DFT results

With r²SCAN with HSE06's shift, we obtain for amorphous hafnium lead silicon oxide (Pb/(Hf+Pb+Si) = 0.25, Si/(Hf+Pb+Si) = 0.1) (remark: a learned potential made the glass) a calculated Tauc gap of 3.77 eV and a refractive index at 633 nm of 2.126.
Calculations on amorphous hafnium titanium lanthanum oxide (Ti/(Hf+Ti+La) = 0.2, La/(Hf+Ti+La) = 0.17) with r²SCAN with HSE06's shift (remark: a learned potential made the glass) yield a calculated Tauc gap of 4.35 eV and a refractive index at 633 nm of 2.112.
Calculations on amorphous Ge–Se–S (36 at.% Ge, 50 at.% Se and 14 at.% S) with r²SCAN with HSE06's shift (remark: a learned potential made the glass; this method failed a lab check: Tauc gap, between like materials) yield a calculated Tauc gap of 1.68 eV.
Calculations on amorphous silicon aluminum sodium oxide (Al/(Si+Al+Na) = 0.31, Na/(Si+Al+Na) = 0.1) with r²SCAN with HSE06's shift (remark: a learned potential made the glass) yield a calculated Tauc gap of 6.50 eV and a refractive index at 633 nm of 1.513.
With r²SCAN with HSE06's shift, we obtain for amorphous aluminum silicon oxide (Si/(Al+Si) = 0.16) (remark: a learned potential made the glass) a calculated Tauc gap of 5.77 eV and a refractive index at 633 nm of 1.641.
With r²SCAN with HSE06's shift, we obtain for amorphous aluminum sodium oxide (Na/(Al+Na) = 0.35) (remark: a learned potential made the glass) a calculated Tauc gap of 5.09 eV and a refractive index at 633 nm of 1.578.
With r²SCAN with HSE06's shift, we obtain for amorphous Al58Si37Hf5 oxide (remark: a learned potential made the glass) a calculated Tauc gap of 6.03 eV and a refractive index at 633 nm of 1.607.
Calculations on amorphous Sb56S25Te19 with r²SCAN with HSE06's shift (remark: a learned potential made the glass; this method failed a lab check: Tauc gap, between like materials) yield a calculated Tauc gap of 0.452 eV.
With r²SCAN with HSE06's shift, we obtain for amorphous Ge–Sb–Te (45 at.% Ge, 18 at.% Sb and 37 at.% Te) (remark: a learned potential made the glass; this method failed a lab check: Tauc gap, between like materials) a calculated Tauc gap of 0.383 eV.
Calculations on amorphous Si89Sr11 oxide with r²SCAN with HSE06's shift (remark: a learned potential made the glass) yield a calculated Tauc gap of 7.08 eV and a refractive index at 633 nm of 1.501.
With r²SCAN with HSE06's shift, we obtain for amorphous Ge–Sb–Te (22 at.% Ge, 13 at.% Sb and 65 at.% Te) (remark: a learned potential made the glass; this method failed a lab check: Tauc gap, between like materials) a calculated Tauc gap of 0.414 eV.
Calculations on amorphous Si–Se (5 at.% Si and 95 at.% Se) with r²SCAN with HSE06's shift (remark: a learned potential made the glass; this method failed a lab check: Tauc gap, between like materials) yield a calculated Tauc gap of 1.47 eV.
Calculations on amorphous Nb88Ti12 oxide with r²SCAN with HSE06's shift (remark: a learned potential made the glass) yield a calculated Tauc gap of 4.11 eV.
Calculations on amorphous Hf69Si31 oxide with r²SCAN with HSE06's shift (remark: a learned potential made the glass) yield a calculated Tauc gap of 5.76 eV and a refractive index at 633 nm of 1.913.
Calculations on amorphous niobium germanium oxide (Ge/(Nb+Ge) = 0.25) with r²SCAN with HSE06's shift (remark: a learned potential made the glass) yield a calculated Tauc gap of 4.34 eV and a refractive index at 633 nm of 1.984.
With r²SCAN with HSE06's shift, we obtain for amorphous aluminum hafnium yttrium oxide (Hf/(Al+Hf+Y) = 0.27, Y/(Al+Hf+Y) = 0.19) (remark: a learned potential made the glass) a calculated Tauc gap of 5.83 eV and a refractive index at 633 nm of 1.859.